First-principles data

At the r2SCAN on r2SCAN+rVV10 geometries level, a C atom (bonded to 3 H and Ga, and to Hf of the surface) of intact adsorbed GaMe3 on bare monoclinic-phase HfO2 (-111) substrate (surface concentration Γ = 0.76 nm⁻²) shows a Bader charge of C (ground state) of -0.52 e, a Bader charge of C (with the core hole, counting its charge) of -1.26 e and an adsorbate's gain of Bader electrons with the core hole (which overstates the charge transfer) of 0.17.
At the r2SCAN on r2SCAN+rVV10 geometries level, a C atom (in CO; bonded to O, and to N and Si of the surface) of reacted CO (turned into CH2NO (with NH2 from the slab, on Si)) on Si(100)-2×1 surface saturated with H–Si–Si–NH2 dimers, all oriented the same way within a row (surface concentration Γ = 0.85 nm⁻²) (remark: other products may be lower; less sure, as electrons probably drifted into a level that the hole pulls down) shows a Bader charge of C (with the core hole, counting its charge) of 0.02 e and an adsorbate's gain of Bader electrons with the core hole (which overstates the charge transfer) of 1.16.
At the r2SCAN on r2SCAN+rVV10 geometries level, a C atom (in a molecule with no bond to the surface; bonded to H, N and C; one of 2 alike) of intact adsorbed pyrrole on α-cristobalite SiO2(101) surface with 4.9 single silanol groups per nm² (surface concentration Γ = 0.61 nm⁻²) shows a Bader charge of C (ground state) of 0.36 e, a Bader charge of C (with the core hole, counting its charge) of -0.78 e and an adsorbate's gain of Bader electrons with the core hole (which overstates the charge transfer) of 0.07.
According to r2SCAN on r2SCAN+rVV10 geometries, a C atom (bonded to 2 H, C and In; one of 3 alike) of gaseous triethylindium (InEt3) (isolated, in vacuum) has a Bader charge of C (ground state) of -0.34 e and a Bader charge of C (with the core hole, counting its charge) of -1.14 e.
According to r2SCAN on r2SCAN+rVV10 geometries, a C atom (in C7H9Ru; bonded to 3 C and Ru) of the adsorbed product of the step Ru(EtCp)2 → Ru(EtCp)* + EtCp* on Ru(0001), with a quarter layer of O in hcp hollows (2×2) (coverage 0.99 per nm²) (remark: the product may have lower forms) has a Bader charge of C (ground state) of -0.10 e, a Bader charge of C (with the core hole, counting its charge) of -1.19 e and an adsorbate's gain of Bader electrons with the core hole (which overstates the charge transfer) of 0.90.
At the r2SCAN level, C trapped at a vacancy of Ni in Ni3Si (Pm-3m) (C next to 5 Ni) shows a Bader charge of C of -0.67 e and a Bader volume of C of 7.9 Å³.
According to r2SCAN on r2SCAN+rVV10 geometries, a C atom (bonded to H, 2 C and Zr; C-C 1.42 Å, C-Zr 2.52 Å; one of 4 alike) of gaseous methoxo(methyl)bis(methylcyclopentadienyl)zirconium (Zr(MeCp)2Me(OMe)) (isolated, in vacuum) has a Bader charge of C (ground state) of -0.06 e, a Bader charge of C (with the core hole, counting its charge) of -1.28 e and a range of the initial-state C 1s shifts over the like atoms (highest less lowest) of 0.23 eV.
According to r2SCAN, one C atom captured by the Ti monovacancy in SiTi (Pnma) (C coordinated by 2 Si and 3 Ti) has a Bader charge of C of -2.23 e and a Bader volume of C of 13.6 Å³.
According to r2SCAN on r2SCAN+rVV10 geometries, a C atom (bonded to 3 H and C; one of 4 alike) of intact adsorbed SiH3(NiPr2) on bare NiSi(010), in the setting Pnma, whose b is the shortest axis (coverage 0.89 per nm²) (remark: the thin slab distorts; the surface is metastable, as it has a lower form) has a Bader charge of C (ground state) of -0.03 e, a Bader charge of C (with the core hole, counting its charge) of -1.14 e, an adsorbate's gain of Bader electrons with the core hole (which overstates the charge transfer) of 0.42 and a range of the initial-state C 1s shifts over the like atoms (highest less lowest) of 0.25 eV.
According to r2SCAN on r2SCAN+rVV10 geometries, a C atom (bonded to 3 H and C) of intact adsorbed EtSH on bare Rh(111) (coverage 1.01 per nm²) (remark: at best metastable, as a reacted form is lower; the hole is probably overscreened in this small cell) has a Bader charge of C (with the core hole, counting its charge) of -1.10 e and an adsorbate's gain of Bader electrons with the core hole (which overstates the charge transfer) of 0.49.
According to r2SCAN on r2SCAN+rVV10 geometries, a C atom (in C4H10Al; bonded to 2 H, C and Al) of reacted AlEt3 (split into C4H10Al (on Mo) and C2H5 (on Mo)) on bare Mo(110) (coverage 0.89 per nm²) (remark: other products may be lower) has a Bader charge of C (ground state) of -0.61 e, a Bader charge of C (with the core hole, counting its charge) of -1.28 e and an adsorbate's gain of Bader electrons with the core hole (which overstates the charge transfer) of 0.78.
At the r2SCAN on r2SCAN+rVV10 geometries level, a C atom (bonded to 3 H and O) of intact adsorbed SiMe3(OMe) on (111)-oriented CoSi2 with a bare surface ending in the atomic planes Si, Co, Si (surface concentration Γ = 0.91 nm⁻²) shows a Bader charge of C (ground state) of 0.38 e, a Bader charge of C (with the core hole, counting its charge) of -0.67 e and an adsorbate's gain of Bader electrons with the core hole (which overstates the charge transfer) of 0.40.